Calculated properties

With r²SCAN+rVV10, we obtain for the reaction O-H* + Hf(NMe2)4 → O-Hf(NMe2)3* + HNMe2 (Hf(NMe2)4 = tetrakis(dimethylamido)hafnium) at a full inhibitor layer of (dimethylamino)dimethyl(3,3,3-trifluoropropyl)silane (bound by SiMe2(C2H4CF3)(NMe2) + H* → SiC5H10F3* + C2H7N; 1.7 per nm²) on amorphous HfO₂ surface bearing 6.7 OH groups per nm² (slab cell with a surface area of 1.19 nm²) (remark: a surface atom is drawn up, over an unknown barrier; one patch of a glass that a learned potential made) a Bader charge of the reacting O atom at the transition state of -1.34 e, a Bader charge of the reacting H atom at the transition state of 0.56 e, a Bader charge of the reacting Hf atom at the transition state of 2.48 e and a Bader charge of the reacting N atom at the transition state of -1.25 e.

Calculations on tricarbonyl(trimethylenemethane)ruthenium adsorbed on a full inhibitor layer of phenol (bound by phenol → C6H5O* + ½ H2; 5.6 per nm²), less one molecule per cell, on bare TiN(100) surface (slab cell with a surface area of 1.78 nm²) with r²SCAN+rVV10 (remark: not checked against measurements) yield a molecular adsorption energy (negative if bound) of -0.76 eV.